Simulation summary

Pd12CuIn3 in P4/mmm, Cd substituting for Pd (site 1 of 5), 1 in 24 / r²SCAN (remark: doubtful) / cell length c 15.39 Å
BaCuN in P42/mmc, Ag substituting for Cu, 1 in 8 / r²SCAN / cell length c 8.141 Å / avg. dopant–NN distance (2 neighbors) 2.061 Å / relative change in volume per atom 1.941 %
MoSi2-type Au2Al / r²SCAN (remark: doubtful) / cell length c 8.829 Å
chalcopyrite CdSnP2, Se_Cd, 25% Se-doped / GGA-PBEsol / cell length c 11.43 Å / avg. dopant–NN distance (4 neighbors) 2.666 Å / relative change in volume per atom 0.290 %
Pb4SnSe2Te3 in Fmm2, No. 42, Sb_Pb (site 3 of 4), on 1 of 12 sublattice sites / r²SCAN / cell length c 31.91 Å / relative change in volume per atom 0.166 %
Fe5Ir4 in I4/mmm / r²SCAN (remark: not the ground state; doubtful: two programs disagree under PBEsol) / cell length c 3.734 Å / avg. NN distance rNN 2.638 Å / average distance from Fe to its 12 nearest neighbors 2.658 Å
Ag3AsO4 in R3c, No. 161, H_O (1-fold site), on 1 of 16 sublattice sites / r²SCAN (remark: doubtful) / cell length c 10.70 Å
Ti5Se4 in I4/m, No. 87, Na_Ti (7-fold site), 10% Na-doped / r²SCAN / cell length c 3.581 Å / avg. dopant–NN distance (7 neighbors) 2.806 Å / relative change in volume per atom 5.281 %
AgGaTe2 in I-42d, Ge substituting for Te, 1 in 16 / HSE / cell length c 12.03 Å / avg. dopant–NN distance (4 neighbors) 2.517 Å / relative change in volume per atom -1.892 %
HgTe in P3221, Ge substituting for Hg, 1 in 12 / HSE / cell length c 10.55 Å / avg. dopant–NN distance (2 neighbors) 2.822 Å / relative change in volume per atom -2.113 %
Au2CuSn4 in C2/m / r²SCAN / cell length c 9.551 Å / crystal density 9.749 g/cm³ / avg. NN distance rNN 2.710 Å / average distance from Au to its 8 nearest neighbors 2.852 Å
Cu2ZnBr4 in P-42m, No. 111, Pb_Cu, on 1 of 8 sublattice sites / r²SCAN / cell length c 5.756 Å / avg. dopant–NN distance (4 neighbors) 2.993 Å / relative change in volume per atom 7.015 %
Ag6GeSO8 in I4_1/amd, No. 141, W_Ag (5-fold site), on 1 of 12 sublattice sites / r²SCAN / cell length c 18.90 Å / avg. dopant–NN distance (2 neighbors) 1.874 Å / relative change in volume per atom 0.628 %
MgGeP2 in I-42d, F substituting for P, 1 in 20 / HSE / cell length c 10.35 Å / avg. dopant–NN distance (4 neighbors) 2.439 Å / relative change in volume per atom -1.887 %
MgLa2Zn4Si3 in C222, No. 21 / GGA-PBEsol / cell length c 10.63 Å
Cs2PdF4 in P4/mmm, Sr substituting for Cs, 1 in 8 / r²SCAN / cell length c 3.901 Å / avg. dopant–NN distance (8 neighbors) 2.565 Å / relative change in volume per atom -4.974 %
W2TiMoSi4 in Pmm2, No. 25, In_Si (next to 4 Mo, 6 Si and 2 W), on 1 of 16 sublattice sites / r²SCAN (remark: doubtful) / cell length c 10.07 Å
ScFe4Ga4Al4 in I4/mmm, No. 139, Tl_Al, 25% Tl-doped / GGA-PBEsol / cell length c 5.068 Å / avg. dopant–NN distance (12 neighbors) 2.822 Å / relative change in volume per atom 5.410 %
Sn2TiO4 in P4_2/mbc, No. 135, Sc_Sn, on 1 of 8 sublattice sites / GGA-PBEsol / cell length c 5.922 Å / avg. dopant–NN distance (3 neighbors) 1.958 Å / relative change in volume per atom -2.976 %
WMoS4 in Cm, No. 8, Bi_Mo (site 1 of 2), on 1 of 6 sublattice sites / r²SCAN+D3(BJ) (remark: doubtful) / cell length c 24.69 Å
grattarolaite (Fe3PO7) in R3m, F substituting for O (3-fold site), 14.3% F / GGA-PBEsol (remark: not the ground state) / cell length c 7.147 Å / avg. dopant–NN distance (3 neighbors) 2.087 Å / relative change in volume per atom -4.393 %
Sr2Au3Ga4Sb in C222, No. 21, Li_Ga (site 2 of 3), on 1 of 12 sublattice sites / GGA-PBEsol / cell length c 10.94 Å / avg. dopant–NN distance (4 neighbors) 2.655 Å / relative change in volume per atom 0.280 %
MoN in P63/mmc, Cl substituting for N, 25% Cl / r²SCAN (remark: doubtful) / cell length c 13.21 Å / relative change in volume per atom 18.36 %
γ-TiAl, Co_Al, on 1 of 16 sublattice sites / r²SCAN (remark: doubtful: the cells may be in different spin or electronic states, so their differences needn't come from the stated change) / cell length c 4.056 Å / relative change in volume per atom -0.752 %